DFT results

Within DFT-PBEsol, ordered Cd₀.₈Zn₀.₂S₀.₈Se₀.₂ (space group R3m) ((0001) plane strained biaxially by +3.6%, remaining dimensions unchanged) (remark: doubtful) is found to have a static dielectric constant κ of 11.